DFT results

Ac4Be3O9 (P212121) by DFT-HSE06 → calculated least direct gap 5.30 eV
CuGa5S8 (P-42m) by derived from HSE06, and from the study of doping limits (r2SCAN+rVV10, against HSE06's band edges) → span between the two doping limits 1.12 eV
DyS2Tl (R-3m) by r2SCAN+rVV10 → density 6.98 g/cm³, energy above competing phases -33 meV/atom
AgInTeSe (I212121) by r2SCAN+rVV10 → density 5.86 g/cm³, energy above competing phases 11 meV/atom, cohesive energy 3.16 eV/atom
Na3LuBi2Te6 (C2/m) by r2SCAN+rVV10 → volume 32 Å³/atom
Sc3Hf2TiC4 (P-3m1) by DFT-r2SCAN → density 6.55 g/cm³, energy above competing phases 10 meV/atom, cohesive energy 6.81 eV/atom, states at Fermi level 0.37 per eV per atom
Ac3O4 (P-3m1), (0001) face by DFT-PBEsol → surface energy 0.6 J/m2
Ba2Au2Ge (Immm) by DFT-r2SCAN → formation energy -0.7 eV/atom
HMo5TaTe8 (P31) by DFT-r2SCAN → magnetic moment 0.0 μB/atom
Co5Fe2Si (Pbam) by DFT-r2SCAN → magnetic moment 1.6 μB/atom
Ca3H4O8Si2V2 (I-42d) by DFT-r2SCAN → formation energy -2.3 eV/atom
N7Nb8O9 (P1) by DFT-r2SCAN → density 6.36 g/cm³, energy above competing phases 7 meV/atom, cohesive energy 6.69 eV/atom, states at Fermi level 0.30 per eV per atom
O2Ta3 (P4/mmm) by DFT-r2SCAN → shear modulus 124 GPa, Young's modulus 316 GPa
tungsten dinitride (WN2) (Fd-3m) by r2SCAN+rVV10 → shear modulus 28 GPa, Young's modulus 78 GPa
Na8Th3ZrTe12 (C2), (001) surface by DFT-r2SCAN (remark: may be polar) → surface energy 0.4 J/m2
AuCaHgLaO4 (P2/m) by DFT-r2SCAN → formation energy -2.2 eV/atom
B4Os3 (P63/mmc) by DFT-r2SCAN → density 14.91 g/cm³, energy above competing phases -4 meV/atom, cohesive energy 7.30 eV/atom, states at Fermi level 0.18 per eV per atom
millerite (NiS) (R3m), (02-21) surface by DFT-r2SCAN → surface energy 0.7 J/m2
CoTm2Y (Pnma) by DFT-r2SCAN → density 8.21 g/cm³, states at Fermi level 1.02 per eV per atom
C2Sn2TaV2 (R-3m) by DFT-PBEsol → magnetic moment 0.0 μB/atom
Mn2N16ThU7 (Amm2), neutral vacancy on the N sublattice, N-rich by DFT-r2SCAN → formation energy 0.5 eV
Y6MoH6O6 (R-3) by r2SCAN+rVV10, without spin-orbit coupling, averaged at 300 K, over all directions → mean hole mass 5.47 mₑ
Y3ThGe3 (R3c) by DFT-r2SCAN → shear modulus 38 GPa, Young's modulus 98 GPa
B6Ba3Ca5N12Na2 (R-3m) by DFT-HSE06 → formation energy -1.1 eV/atom
Al3GaO6 (R3), Cl interstitial by r2SCAN, against HSE06's band edges → defect's donor level, below the conduction-band bottom 3.39 eV, defect's acceptor level, above the valence-band top 3.44 eV, defect's deepest level, from the nearer band edge 3.39 eV
CN2SrZr2 (P-3m1) by DFT-r2SCAN → volume 14 Å³/atom
Cu3Pd12Sb4 (P63/m) by DFT-r2SCAN → calculated band gap 0.0 eV
beryllium telluride (BeTe) (Pnnm) by r2SCAN+rVV10 → volume 23 Å³/atom
hafnium (Hf) (P4132) by DFT-r2SCAN → density 13.17 g/cm³, energy above competing phases 146 meV/atom, cohesive energy 6.22 eV/atom, states at Fermi level 0.88 per eV per atom [lab value: Hf (hexagonal, P63/mmc): density 13.31 g/cm³ (298 K); Hf (α, A3, P63/mmc): cohesive energy 148 kcal/mol, or 6.418 eV per atom (heat of sublimation at 298 K)]
NaO2Zr2 (R-3m) by DFT-r2SCAN → volume 15 Å³/atom
La7O48Sb9Ti8 (P3) by DFT-HSE06 → density 5.49 g/cm³
Cu16Ta9Nb6WO48 (C2) by DFT-r2SCAN (remark: the magnetic order is undecided) → largest atomic moment 0.30 μB, magnetisation 0.01 T, lead of parallel spins over the best other order 0.0 meV per magnetic atom